First-principles data

Within LC-ωPBE-D3(BJ)/SMD//B3LYP-D4, Si–O bond cleavage in Si(OSiH3)F2-OSiH3 (a cluster model of SiO2) by HCl in aqueous solution (associative mechanism, 3 additional explicit waters, preformed etchant complex at 1 mol/L) (remark: this method missed its lab check) is found to have an effective activation Gibbs energy at 25 °C (maximum rise above the lowest preceding minimum, reactants included) of 93.5 kJ/mol and a log10 of the per-bond transition state theory rate in s⁻¹ at 25 °C with 1 M preformed etchant complex of -3.6.
Within HSE06-D3(BJ)//r²SCAN+rVV10, the etch step (*GeF)(*Si)2SiF + HF(g) → (*GeF)(*Si)SiF2 + *SiH (HF breaking the Si-Si back bond) on Si0.5Ge0.5(100)-(2×1), with one F on each dimer atom (at the Si that starts bonded to F at 1.60, Si at 2.35, Si at 2.36 and Ge at 2.47 Å, whose 2.36 Å bond breaks, 1.22 nm² cell) (remark: r2SCAN+rVV10 missed its lab check on barriers; one random arrangement of the alloy) is found to have an activation energy from the adsorbed state of 1.74 eV, an E(TS) − E(separated reactants) of 1.26 eV and an Ea,rev of 1.95 eV.
Within HSE06, an O vacancy holding two H in amorphous In-Ga-Zn oxide (In:Ga:Zn = 4:1:1) (mean over sites) (remark: a learned potential made the glass; not checked against measurements; in r2SCAN it would probably ionise first at some sites) is found to have an Ea,min of a single metal-to-metal H hop, q = 0 of 0.90 eV.
Within r2SCAN, Ir6Sn5B2 (space group P-62m) (r2SCAN structure) is found to have an a-axis ρ₀λ figure of merit in the constant-mean-free-path approximation of 37.2 ×10⁻¹⁶ Ω m², a resistivity–mean free path product for transport along c, constant-λ approximation of 19.9 ×10⁻¹⁶ Ω m² and a product of bulk resistivity and electron mean free path ρ0λ (constant λ, conductivity averaged over directions) of 28.8 ×10⁻¹⁶ Ω m².
Within HSE06 (relaxed in HSE06), an interstitial H2O (molecular or as 2 OH) in a-In-Ga-Zn-O with In:Ga:Zn = 1:2:1 (at a site beside a void where it rests at charge 0 as two hydroxyls, with O bonded to Zn at 2.02 Å, Ga at 2.05 Å, Ga at 2.05 Å, and O bonded to Zn at 2.03 Å, In at 2.12 Å, Fermi level at the conduction band minimum, against water vapour) (remark: a learned potential made the glass; not checked against measurements, and a related check on crystals missed; without dispersion; one site in one model) is found to have a formation energy in charge state 0 of -1.01 eV.
aqueous [NbOF3(OH)2]²⁻ (octahedral, singlet) was studied in B3LYP-D4/C-PCM with no outer waters, where its bond distance d(O–H) for the H with the most positive atomic charge equals 0.969 Å, its E_ZPE equals 87.6 kJ/mol and its coordination number of niobium equals 6.
a two-layer H-MoTe2 slab with parallel orientation and AbA-BcB stacking order (biaxially strained by +4%, stacking written from the bottom layer up, anion sites capitalized) was studied in HSE06 on r²SCAN+rVV10 geometries (remark: not checked against measurements), where its valence band edge Ev at the zone centre relative to the vacuum above the top surface equals -5.007 eV, its fraction of the VBM state localized on layer 1 from the bottom equals 46 %, its fraction of the VBM state localized on layer 2 from the bottom equals 54 %, its E_CBM at K w.r.t. the vacuum above the top surface equals -4.312 eV, its CBM weight on layer 1 from the bottom equals 100 % and its CBM weight on layer 2 from the bottom equals 0.00 %.
Within HSE06, fluorine on the carbon site next to nitrogen on the carbon site in 4H-silicon carbide (4H polytype, charge +1, spin 1/2, on the hexagonal site of C and the quasi-cubic site of C, about C1 symmetry, nucleus: C with 4 Si at 1.86 to 1.90 Å, 1.86 Å from the atom with the most spin) (remark: this charge is never the stable one) is found to have a smallest-magnitude principal value of the ¹³C hyperfine tensor of 27.7 MHz, a ¹³C hyperfine principal value A2 (intermediate in magnitude) of 29.0 MHz, a ¹³C hyperfine tensor eigenvalue with the largest absolute value of 41.3 MHz and a part of the ¹³C hyperfine constant a_iso due to core-electron spin polarization of -3.18 MHz.
The reaction Mo(C6H6)2 → Mo(C6H6)* + C6H6 on methylated amorphous SiO2 (a model of SiOCH), with 2.8 Si-CH3 and 1.4 OH per nm² (1.45 nm² cell, gas at 10 Pa) was studied in transition-state theory on HSE06-D3(BJ)//r²SCAN+rVV10 (remark: r2SCAN+rVV10 missed its lab check on sticking probabilities; a lower path may exist; an upper limit; from a constrained structure, not a true saddle; one patch of a glass that a learned potential made; the slab may have a lower form; with estimated vibrations), where its log10 of the rate constant from the adsorbed state in s⁻¹ at 250 °C equals -1.7.
Within HSE06 ΔSCF on r²SCAN+rVV10 geometries, a C atom (in C2H5O2; bonded to 3 H and C) of reacted acetic acid (turned into C2H5O2 (with H from the slab, on Si)) on H–Si(110) (one Si–H bond per top-layer atom) (at a coverage of 0.80/nm²) (remark: not checked against measurements; other products may be lower) is found to have a C 1s XPS chemical shift referenced to the C atom bonded to C and 3 H in the free AcOH molecule of -1.83 eV.
Within rev-vdW-DF2, the splitting of surface-bound C2H5 into surface-bound CH3CH and one hydrogen adatom on the molybdenum/silicon-terminated (110) face of tetragonal MoSi2 is found to have a stretched C-H bond length in the TS geometry (bond breaking) of 1.75 Å, an imaginary frequency of the transition state (magnitude, rigid slab) of 734 1/cm, a q_Bader(ads) at the TS of -0.97 e and a zero-point energy correction to the forward activation energy of -0.15 eV.
the gas-phase dissociative electron attachment e⁻ + Ta(O)Me3 → Ta(O)Me2⁻ + CH3 was studied in PBE0-D3(BJ)//ωB97X-D3(BJ) (remark: not checked against measurements), where its Eth (thermochemical, 0 K) equals 2.51 eV.